Q: What does r²SCAN with the gap of HSE06, with independent particles give for NiSi5P4 (I-4, tetragonal) (gap: HSE06, wavelength: 388, period: 106, width: 32, height: 159)?
A: The film refractive index at 388 nm is 3.87 and the film k at 388 nm is 2.45.